[r²SCAN+rVV10] CuAlP2Se6 in No. 163: net magnetic moment μ = 0.00 μB per atom
[a study of an altermagnet's splitting in HSE06 (with r²SCAN's k-mesh correction)] YbCrO3 in No. 62: mean altermagnetic spin-splitting energy calculated with the HSE06 hybrid functional = 0.016 eV